{"compound": "Al6N5P", "space_group": "P-6m2", "method": "PBE+D3(BJ)", "calculated density [g/cc]": 2.212, "average nearest-neighbour interatomic distance [Å]": 1.903, "lattice parameter a [Å]": 3.296, "unit cell dimension c [Å]": 20.97, "average Al-site bond length (3 nearest neighbors) [Å]": 1.903}
{"compound": "chalcopyrite cadmium silicon diarsenide", "space_group": "I-42d", "method": "HSE06@PBE", "calculated minimum direct band gap [eV]": 1.013, "measured": "band gap = 1.55 eV (chalcopyrite)"}
{"compound": "HfZr2SnO8", "space_group": "P-4m2", "method": "PBE", "lattice parameter a [Å]": 3.610, "unit cell dimension c [Å]": 10.69, "calculated density [g/cc]": 7.242, "average nearest-neighbour interatomic distance [Å]": 2.063}
{"compound": "Fe2NiB3", "space_group": "Cmcm", "method": "r2SCAN", "electronic density of states near the Fermi level (within about 0.4 eV) [states/eV per atom]": 0.465, "electron spin polarization in an energy window around EF [%]": -23.12, "largest single-site spin moment (m_max) [μ_B]": 1.401}
{"compound": "CuAlPBr", "system": "sheet, -0.5% biaxial strain in its plane", "method": "PBE", "calculated bandgap energy [eV]": 0.0}
{"compound": "zinc-blende titanium monocarbide", "method": "r2SCAN", "calculated bandgap energy [eV]": 0.7}
{"compound": "Be2Li2CTe", "space_group": "P4mm", "method": "RPBE", "remark": "doubtful: it includes the strain energy of another functional's geometry", "enthalpy of formation [eV/atom]": 0.0}
{"compound": "ScBiSTe2", "system": "atomically thin sheet, +1% biaxial strain in its plane", "method": "GLLB-SC", "calculated minimum direct band gap [eV]": 1.549}